Calculated properties

At the r²SCAN level, an O atom (bonded to 3 Ga at 1.84 to 1.96 Å) in amorphous InGaZnO4 of low density (4.75 g/cm³) (defect-free, quenched sample 6) (remark: such values missed their lab check; a learned potential made the glass) shows a ¹⁷O quadrupole coupling C_Q (eQV_zz/h) of 5.22 MHz and a quadrupolar asymmetry parameter η$_Q$ of 0.42.
According to r²SCAN, an O atom (bonded to 3 In and 1 Ga; 3.90 Å from the defect) at an O vacancy holding two H (charge +2; as one H on metal and a hydroxyl; the missing O was bonded to 3 In and 1 Zn; nearest metals In at 1.9 Å, In at 2.3 Å, Zn at 2.6 Å, In at 2.8 Å and In at 3.4 Å) in amorphous phase of In-Ga-Zn-O with 10:1:1 cation stoichiometry (remark: such values missed their lab check; a learned potential made the glass) has a ¹⁷O quadrupole coupling C_Q (eQV_zz/h) of -3.12 MHz and a quadrupolar asymmetry parameter η$_Q$ of 0.78.
According to HSE06 on r2SCAN geometries, an O atom (bonded to 1 In, 1 Ga and 1 Zn; 3.55 Å from the defect) at an O vacancy holding two H (charge +2; as one H on metal and a hydroxyl; the missing O was bonded to 1 In, 1 Ga and 2 Zn; nearest metals Ga at 1.8 Å, Zn at 2.1 Å, In at 2.5 Å, Zn at 2.9 Å and Zn at 3.5 Å) in amorphous phase of In-Ga-Zn-O with 4:2:3 cation stoichiometry (remark: such values missed their lab check; a learned potential made the glass; the sign means little, as η is near 1) has a ¹⁷O quadrupole coupling C_Q (eQV_zz/h) of 3.11 MHz.